Calculated properties

Formula  Symmetry  Case  Functional  Result
orthorhombic ThMoSi2 (thorium molybdenum silicide)  Pnma, no. 62  -  r2SCAN+rVV10  volume 19.0 Å³ per atom
monoclinic ZrTi4N (zirconium titanium nitride)  C2/c, no. 15  dilute limit of Sb doping  r2SCAN meta-GGA  heat of solution of Sb -1.66 eV; heat of solution of Sb at saturation 0.59 eV; change of volume by one atom of Sb -3.8 Å³
monoclinic Y2ZrO5 (yttrium zirconium oxide)  P2_1/c, no. 14  elements: metals  r2SCAN meta-GGA  energy of the cheapest swap of two unlike atoms 0.26 eV
Ti4MoC5  R-3m  dilute Pd solute  r2SCAN meta-GGA  heat of solution of Pd 2.25 eV; heat of solution of Pd at saturation 2.69 eV; change of volume by one atom of Pd 14.6 Å³
PmNiGa3  I4mm  -  r2SCAN meta-GGA  density 7.66 g/cm³; energy above competing phases -7 meV/atom; states at Fermi level 0.41 per eV per atom
rhombohedral K2Mn3I8 (potassium manganese iodide)  R-3m, no. 166  -  r2SCAN+U+rVV10  volume 38.9 Å³ per atom
trigonal TiTa2Fe8Al intermetallic  P3m1, no. 156  -  r2SCAN meta-GGA  magnetic moment 1.26 μB per atom
rhombohedral CO2  R-3c, no. 167  -  GW (G₀W₀@r2SCAN)  theoretical band gap 11.21 eV
orthorhombic Sr3Sn4Sb (strontium tin antimonide)  Cmc2_1, no. 36  -  r2SCAN+rVV10  volume 31.1 Å³ per atom
orthorhombic LaIr intermetallic  Cmcm, no. 63  (010) slab  r2SCAN meta-GGA  work function 2.70 eV
tetragonal Sc4IrIn3 intermetallic  P4/mmm, no. 123  -  DFT (PBEsol)  theoretical band gap 0.00 eV
rhombohedral Rh36PtSn23 intermetallic  R3, no. 146  -  r2SCAN meta-GGA  bulk modulus 162 GPa
Rh5Pt2  C2/m  -  r2SCAN meta-GGA  bulk modulus 280 GPa
trigonal Ba2CaO3 (barium calcium oxide)  P-3m1, no. 164  (11-20) slab, sites: 1  the study of adsorption in the RPA (on RPBE's orbitals and r2SCAN's structures)  adsorption energy of H in the RPA -0.30 eV
hexagonal Ti4In3 intermetallic  P6_3/m, no. 176  -  r2SCAN meta-GGA  volume 19.2 Å³ per atom
orthorhombic LaYbSe3 (lanthanum ytterbium selenide)  Cmcm, no. 63  -  r2SCAN+rVV10  magnetic moment 0.00 μB per atom